Computed values

1. tin diselenide (SnSe$_2$) (space group P6$_3$/mmc): rVV10 (remark: doubtful) extinction coefficient at 589 nm 1.966
2. HgRbCsTe (space group F-43m): DFT-HSE06 (remark: doubtful: two programs disagree under PBEsol) extinction coefficient at 589 nm 0.000
3. LaSeCl (space group F-43m): GW (G0W0 from PBE) extinction coefficient at 589 nm 0.000